Calculated properties

compound, symmetry, case, method, remark, result, measured
brucite (MDH), -, -, r2SCAN meta-GGA, -, electronic permittivity by r2SCAN 2.53, "electronic permittivity 2.5 (brucite, single crystal, along c, square of measured refractive index)"
Hg₂SnCl₆, I4̄, -, r2SCAN+rVV10, -, density 4.31 g/cm³; energy above competing phases 51 meV/atom; cohesive energy 2.36 eV/atom, -
AgIn₂Se₃I, P1, -, "r2SCAN+rVV10, averaged at 300 K", -, mean hole mass 0.83 mₑ, -
CaPd₂Si₂, I4/mmm, -, "r2SCAN, from the optical spectrum", -, plasma energy of the free electrons 5.31 eV, -
ZnAsSe₃, R3̄, -, r2SCAN+rVV10, -, density 5.28 g/cm³; energy above competing phases 137 meV/atom; cohesive energy 2.83 eV/atom, -
CuTe, P-3m1, -, r2SCAN+rVV10, -, density 6.76 g/cm³; cohesive energy 3.38 eV/atom; states at Fermi level 0.525 per eV per atom, "CuTe (Pmmn): cohesive energy 578 kJ/mol (heats of formation); CuTe (orthorhombic, Pmmn): density 7.09 g/cm³ (298 K)"
Sn₂ClF₃, P2₁3, -, r2SCAN meta-GGA, -, formation energy -2.1 eV per atom, -
KNa₃Mg₄(BO₃)₄, R3, -, "r2SCAN, of the electrons alone, at long wavelengths", -, refractive index 1.535; birefringence 0.000, -
SrPd₂Ag₃, Cmmm, -, DFT (PBEsol), -, phonon-limited resistivity at 300 K along the best direction 5.06 μΩ cm; ratio of the highest to the lowest resistivity by direction 1.93; phonon-limited resistivity at 77 K by Ziman's formula 1.53 μΩ cm; rise of the phonon-limited resistivity with temperature at 300 K 0.345 % per K; Drude lifetime of the electrons at 300 K 28.2 fs; plasma energy in PBEsol 4.84 eV, -
YSc₂S₃, P6₃/mmc, -, r2SCAN meta-GGA, -, density 4.02 g/cm³; energy above competing phases 29 meV/atom; cohesive energy 5.65 eV/atom; states at Fermi level 0.53 per eV per atom, -
palladium(IV) oxide, P3̄m1, -, r2SCAN+rVV10, -, density 6.89 g/cm³; energy above competing phases 32 meV/atom; cohesive energy 3.86 eV/atom, "PdO2 (rutile, P42/mnm): density 7.44 g/cm³ (powder, pycnometric)"
SrPb, Cmcm, -, r2SCAN+rVV10, -, net magnetic moment 0.0 μB per atom, -
In₂GeI₄, Pbam, -, r2SCAN+rVV10, -, density 4.98 g/cm³; energy above competing phases 116 meV/atom; cohesive energy 2.55 eV/atom, -
YAu₇, Fm3̄m, non-spin-polarized, r2SCAN meta-GGA, -, formation energy -0.3 eV per atom, -
lead metastannate, R3̄, -, r2SCAN meta-GGA, -, formation energy -1.6 eV per atom, -
barium selenite, R3m, -, the Bethe-Salpeter equation (on r2SCAN's bands), -, binding energy of the lowest singlet exciton by the Bethe-Salpeter equation 0.336 eV; height of the first bright exciton above the lowest singlet 0.000 meV; total oscillator strength of the first bright exciton 1.10 per nm³, -
Ca₄PtO₆, R3̄c, -, r2SCAN meta-GGA, -, formation energy -2.6 eV per atom, -
NaTa₂O₅, Cmmm, -, "r2SCAN+rVV10, from the optical spectrum", -, plasma energy of the free electrons 3.85 eV, -
Ba₂Ag₂Pb, Immm, -, r2SCAN meta-GGA, -, density 7.24 g/cm³; energy above competing phases 34 meV/atom; cohesive energy 2.98 eV/atom; states at Fermi level 0.20 per eV per atom, -
Si₄CH₃Br, P3, -, r2SCAN meta-GGA, -, mean electron effective mass 0.34 electron masses, -
CsAgO, I4/mmm, -, r2SCAN meta-GGA, without LO-TO splitting, highest zone-center phonon frequency 495 cm⁻¹, -
selenium(II) iodide, P4/mmm, -, r2SCAN+rVV10, -, volume 34 Å³ per atom, -
NaLaRhH₆, Pmmm, -, r2SCAN+rVV10, -, formation energy -0.5 eV per atom, -
CsYSCl₂, P4/mmm, -, HSE06 hybrid DFT, -, computed least direct gap 3.32 eV, -
ZrBeSi, P6₃/mmc, -, linear response in PBEsol, -, electron-phonon coupling λ 0.11, -
LiBa₂AgO₄, I4/mmm, -, r2SCAN+rVV10, -, formation energy -2.0 eV per atom, -
KBaSb, F4̄3m, -, "r2SCAN, of the electrons alone", -, refractive index 2.351; birefringence 0.000, -
SrHg₆Te, Cmcm, "wavelength: 633, thickness: 10", "r2SCAN+rVV10, from the optical spectrum", -, plasma energy of the free electrons 3.25 eV, -
RbCl₃, Pnma, -, G0W0 with spin-orbit coupling, -, computed band gap 5.5 eV, -
2H-niobium(IV) sulfide, P6₃/mmc, non-spin-polarized, r2SCAN meta-GGA, -, volume 20 Å³ per atom, -
LuIn₈P₉S₃₆, I4̄, -, HSE06 hybrid DFT, -, computed band gap 3.1 eV, -
Mn₃GeS₄, Pm3̄m, -, r2SCAN+rVV10, -, formation energy -0.9 eV per atom, -